Calculated properties

r2SCAN with HSE06 band edges run on thortveitite (Sc2Si2O7) (C2/m), N on O's site, site 4i at 0.39 0 0.72 (remark: further charges may be stable) finished: (0/−) acceptor level above the valence band = 2.96 eV, (0/−) acceptor level below the conduction band = 3.43 eV
HSE run on As2Se3 (Pnma), Se on As's site, site 4c at 0.37 0.25 0.96 (remark: The perfect crystal gains by a distortion that a defect or a carrier set off in another calculation, so it is probably unstable at 0 K, and these numbers are for the undistorted form) finished: (+/−) transition level above the valence band = 0.76 eV, (+/−) transition level below the conduction band = 0.51 eV
HSE run on Ba₃Al₂F₁₂ (Pnnm), point defect Ti_Al finished: (+/0) donor level above the valence band = 4.04 eV, (+/0) donor level below the conduction band = 5.17 eV, (0/−) acceptor level above the valence band = 6.90 eV, (0/−) acceptor level below the conduction band = 2.31 eV, (−/3−) transition level above the valence band = 8.50 eV, (−/3−) transition level below the conduction band = 0.71 eV
r2SCAN with HSE06 band edges run on Bi2Ti4O11 (C2/c), Sn on Bi's site finished: (+/−) transition level above the valence band = 2.03 eV, (+/−) transition level below the conduction band = 1.56 eV
HSE run on CaBi₂O₄ (C2/m), point defect Cl_O, lattice site 4i, frac. coords [0.37, 0, 0.04] (remark: further charges may be stable) finished: (+/−) transition level above the valence band = 2.85 eV, (+/−) transition level below the conduction band = 0.06 eV
r2SCAN with HSE06 band edges run on low cordierite Mg₂Al₄Si₅O₁₈, point defect Mg_Al, Wyckoff site 8k, x = 0.25, y = 0.25, z = 0.25 (remark: further charges may be stable) finished: (0/−) acceptor level above the valence band = 2.12 eV, (0/−) acceptor level below the conduction band = 4.60 eV
r2SCAN+rVV10 with HSE06 band edges run on Ba₂Ge₂Te₅ (Pna2₁), point defect Hᵢ finished: (+/−) transition level above the valence band = 1.07 eV, (+/−) transition level below the conduction band = 0.28 eV
r²SCAN run on monoclinic gallium oxide, Ca_Ga-Be_Ga (remark: the host may rearrange around Be_Ga–Ca_Ga(+1)) finished: (+/0) donor level above the valence band = -0.04 eV
r2SCAN with HSE06 band edges run on trigonal yttrium oxysulfide, point defect N_O (remark: further charges may be stable) finished: (2+/0) transition level above the valence band = 0.70 eV, (2+/0) transition level below the conduction band = 3.44 eV, (0/−) acceptor level above the valence band = 1.17 eV, (0/−) acceptor level below the conduction band = 2.97 eV
DD-RSH-CAM run on alpha-Ga₄GeO₈, point defect Ga_Ge (remark: further charges may be stable) finished: (+/0) donor level above the valence band = 1.63 eV, (+/0) donor level below the conduction band = 4.33 eV, (0/−) acceptor level above the valence band = 2.28 eV, (0/−) acceptor level below the conduction band = 3.67 eV
r2SCAN with HSE06 band edges run on Na₂Cu₄S₃ (C2/m), point defect Mg_Cu, lattice site 4i, frac. coords [0.48, 0, 0.62] (remark: further charges may be stable) finished: (+/−) transition level above the valence band = 0.74 eV, (+/−) transition level below the conduction band = 0.04 eV
r2SCAN with HSE06 band edges run on MgSc2S4 (Fd-3m), S vacancy (remark: further charges may be stable) finished: (2+/0) transition level above the valence band = 2.29 eV, (2+/0) transition level below the conduction band = 0.34 eV